Calculated properties

r2SCAN meta-GGA run on orthorhombic Sc3Ir4Al(0 1 1) surface in Pmmm, No. 47, outermost layer a half-occupied layer of IrAl, subsurface ScIr finished: outer atoms move out from slab middle (Ir) = -0.20 Å, outer atoms move out from slab middle (Al) = -0.39 Å